{"compound": "rhombohedral GeTe", "system": "Re atom occupying a Ge lattice site", "method": "DD-RSH-CAM", "d_min(Re–Te), q = -1 [angstrom]": 2.64, "Re dopant offset from the lattice site at q = -1 [angstrom]": 0.15}
{"compound": "ZnTe", "space_group": "F-43m", "system": "Re on Zn's site", "method": "HSE06 hybrid DFT", "d_min(Re–Te), q = +1 [angstrom]": 2.58, "Re dopant offset from the lattice site at q = +1 [angstrom]": 0.05, "d_min(Re–Te), q = 0 [angstrom]": 2.71, "Re dopant offset from the lattice site at q = 0 [angstrom]": 0.03, "d_min(Re–Te), q = -1 [angstrom]": 2.64, "Re dopant offset from the lattice site at q = -1 [angstrom]": 0.02}